Simulation summary

crystal; case; theory; remark; average angle between the molecular tails and the surface normal [degrees]
clean anatase TiO₂(101) surface; ordered monolayer of the sulfonic acid C4H10O3S (R-SO3H → RSO3* + H*, R = butyl, H* on a surface anion), surface density 3.45 molecules per nm², 2 in each cell; rev-vdW-DF2; "this kind of calculation missed its lab check; such tilts were far too large"; 48.5
bare (0001) surface of α-Al₂O₃; ordered monolayer of the thiol C10H5F17S (R-SH → RS* + H*, R = 1H,1H,2H,2H-perfluorodecyl, H* on a surface anion), surface density 3.41 molecules per nm², 2 in each cell; rev-vdW-DF2; "this kind of calculation missed its lab check; such tilts were far too large"; 36.5
bare (111)-oriented copper surface; ordered monolayer of the alkyne C14H26 (R-C≡CH → RCC* + ½ H2, R = dodecyl), surface density 5.21 molecules per nm², 2 in each cell; rev-vdW-DF2; "this kind of calculation missed its lab check; such tilts were far too large"; 30
Si(100)-(2×1), with one H on each dimer atom; ordered monolayer of the alkene C8H7F9 (Si-H* + R-CH=CH2 → Si-CH2CH2R*, R = 1H,1H,2H,2H-perfluorohexyl), 3.38 molecules per nm², 2 per cell; rev-vdW-DF2; "this kind of calculation missed its lab check; such tilts were far too large"; 40.5
bare monoclinic HfO2(001); ordered monolayer of the phosphonic acid C8H19O3P (R-PO(OH)2 → RPO3H* + H*, R = octyl, H* on a surface anion), 2.53 molecules per nm², 2 per cell; rev-vdW-DF2; "this kind of calculation missed its lab check; such tilts were far too large; protons moved, so the layer isn't quite the equation's product; includes a rearrangement of the surface"; 62
bare TiN(100); ordered monolayer of the phosphonic acid C6H7O3P (R-PO(OH)2 → RPO3H* + ½ H2, R = phenyl), 4.48 molecules per nm², 2 per cell; rev-vdW-DF2; "this kind of calculation missed its lab check; such tilts were far too large"; 31.5